First-principles data

According to r2SCAN+U, Mg13Ni4TcO18 (P4/nmm) has a heat of formation of -2.5 eV/atom.

At the r2SCAN+rVV10 level, Zr14NbAg2Hg2Sn (P42/m) shows a heat of formation of -0.2 eV/atom.

At the DFT (r2SCAN) level, Sc3TlSb2Te2 (R-3m) shows a heat of formation of -1.1 eV/atom.

At the r2SCANh level, Ca16La7ZnSb8O48 (P1) shows a heat of formation of -2.8 eV/atom.

According to DFT (r2SCAN), Ti3V3C5 (Cm) has a heat of formation of -0.8 eV/atom.

At the r2SCAN+rVV10 level, AgHfF6 (C2/m) shows a heat of formation of -3.0 eV/atom.

According to r2SCAN+rVV10, Ag2HgSnTeSe3 (Cm) has a heat of formation of -0.2 eV/atom.

According to DFT (r2SCAN), Er4Ir3Pt9 (Pm-3m) has a heat of formation of -1.0 eV/atom.